Computed values

gas-phase dipolar dissociation e⁻ + ReCl → Re⁺ + Cl⁻ + e⁻ by ωB97M-V//ωB97X-D3(BJ) (remark: not checked against measurements; unsure, as CCSD(T) disagrees; includes a large, rough spin-orbit shift; a ground state's spin is unsure) -> thermodynamic threshold energy at 0 K 7.76 eV
GeCl₂(NCO)⁻ formation by electron attachment to gas-phase GeCl₃(NCO) with loss of a neutral chlorine atom by ωB97M-V//ωB97X-D3(BJ) (remark: not checked against measurements) -> thermodynamic threshold energy at 0 K -0.07 eV
Ir(O₂CH)⁺ + O₂CH⁻ channel in the electron-impact ion-pair dissociation of gas-phase Ir(O₂CH)₂ by B2GP-PLYP-D3(BJ)//ωB97X-D3(BJ) (remark: not checked against measurements) -> thermodynamic threshold energy at 0 K 9.67 eV
gas-phase ion-pair formation e⁻ + Si(nBu)Cl3 → SiCl3⁻ + nBu⁺ (rearranged) + e⁻ by B2GP-PLYP-D3(BJ)//ωB97X-D3(BJ) (remark: not checked against measurements) -> thermodynamic threshold energy at 0 K 8.06 eV
gas-phase dissociative ionization e⁻ + Sn(SiMe3)Cl3 → SnCl3⁺ + SiMe3 + 2 e⁻ by r²SCAN-D4//ωB97X-D3(BJ) (remark: not checked against measurements) -> thermodynamic threshold energy at 0 K 11.67 eV
H⁻ production by DEA to gas-phase CH₂I₂ with CHI₂ as the neutral fragment by CCSD(T)//ωB97X-D3(BJ) (remark: not checked against measurements) -> thermodynamic threshold energy at 0 K 3.35 eV
the gas-phase dissociative electron attachment e⁻ + SeH(NCO) → Se(NCO)⁻ + H by r²SCAN-D4//ωB97X-D3(BJ) (remark: not checked against measurements) -> thermodynamic threshold energy at 0 K 0.47 eV
SiHI⁻ formation by electron attachment to gas-phase SiHI₂ with loss of a neutral iodine atom by ωB97M-V//ωB97X-D3(BJ) (remark: not checked against measurements) -> thermodynamic threshold energy at 0 K 0.32 eV
the gas-phase dissociative ionization e⁻ + InMe3(PH3) → InMe3 + PH3⁺ + 2 e⁻ by CCSD(T)//ωB97X-D3(BJ) (remark: not checked against measurements) -> thermodynamic threshold energy at 0 K 10.11 eV
e + GaBr₂I → Br + GaBrI+ + 2e (dissociative ionization, gas phase) by ωB97M-V//ωB97X-D3(BJ) (remark: not checked against measurements) -> thermodynamic threshold energy at 0 K 10.96 eV
gas-phase ion-pair formation e⁻ + Zr(iPr)(OMe)3 → Zr(iPr)(OMe)2⁺ (rearranged) + OCH3⁻ + e⁻ by PBE0-D3(BJ)//ωB97X-D3(BJ) (remark: not checked against measurements) -> thermodynamic threshold energy at 0 K 8.92 eV
the gas-phase dissociative ionization e⁻ + SnBrI → SnI + Br⁺ + 2 e⁻ by PBE0-D3(BJ)//ωB97X-D3(BJ) (remark: not checked against measurements) -> thermodynamic threshold energy at 0 K 15.05 eV
gas-phase dissociative electron attachment e⁻ + SnCp(OH) → SnCp⁻ (rearranged) + OH by CCSD(T)//ωB97X-D3(BJ) (remark: not checked against measurements) -> thermodynamic threshold energy at 0 K 3.23 eV
gas-phase dissociative ionization e⁻ + GaH3(thf) → GaH2(thf) + H⁺ + 2 e⁻, thf: tetrahydrofuran by r²SCAN-D4//ωB97X-D3(BJ) (remark: not checked against measurements) -> thermodynamic threshold energy at 0 K 17.04 eV
Br⁻ formation from gaseous AsF₂Br by electron-induced ion-pair dissociation, leaving AsF₂⁺ by B2GP-PLYP-D3(BJ)//ωB97X-D3(BJ) (remark: not checked against measurements) -> thermodynamic threshold energy at 0 K 8.63 eV
the gas-phase dissociative electron attachment e⁻ + Si(vinyl)Cl → Si(vinyl) + Cl⁻ by CCSD(T)//ωB97X-D3(BJ) (remark: not checked against measurements) -> thermodynamic threshold energy at 0 K 0.97 eV
dissociative electron ionisation of an isolated WS₃ molecule giving neutral WS₂, S⁺ and 2 outgoing electrons by B2GP-PLYP-D3(BJ)//ωB97X-D3(BJ) (remark: not checked against measurements; a ground state's spin is unsure) -> thermodynamic threshold energy at 0 K 15.41 eV
Ni(OH)⁻ formation by electron attachment to gas-phase NiF(OH) with loss of a neutral fluorine atom by CCSD(T)//ωB97X-D3(BJ) (remark: not checked against measurements; a ground state's spin is unsure) -> thermodynamic threshold energy at 0 K 4.17 eV
gas-phase ion-pair formation e⁻ + Ru(acac) → Ru⁺ + acac⁻ + e⁻, acac: acetylacetonato by B2GP-PLYP-D3(BJ)//ωB97X-D3(BJ) (remark: not checked against measurements; a ground state's spin is unsure; an atom's spin-orbit lowering may be too small) -> thermodynamic threshold energy at 0 K 7.72 eV
gas-phase dissociative ionization e⁻ + Te(tBu) → Te⁺ + tBu + 2 e⁻ by CCSD(T)//ωB97X-D3(BJ) (remark: not checked against measurements) -> thermodynamic threshold energy at 0 K 10.86 eV
gas-phase dissociative electron attachment e⁻ + TiCp2Me2 → TiCpMe2⁻ + Cp by B2GP-PLYP-D3(BJ)//ωB97X-D3(BJ) (remark: not checked against measurements) -> thermodynamic threshold energy at 0 K 3.12 eV
F⁻ formation from gaseous IrFCl₃ by electron-induced ion-pair dissociation, leaving IrCl₃⁺ by CCSD(T)//ωB97X-D3(BJ) (remark: not checked against measurements; a ground state's spin is unsure) -> thermodynamic threshold energy at 0 K 9.18 eV
the gas-phase dissociative electron attachment e⁻ + RuOBr2 → RuOBr + Br⁻ by r²SCAN-D4//ωB97X-D3(BJ) (remark: not checked against measurements; a ground state's spin is unsure) -> thermodynamic threshold energy at 0 K -0.19 eV
ionizing electron–ScBr₂(NH₂) collision producing ScBr₂ + NH₂⁺ + 2e in the gas phase by ωB97M-V//ωB97X-D3(BJ) (remark: not checked against measurements; unsure, as CCSD(T) disagrees) -> thermodynamic threshold energy at 0 K 15.37 eV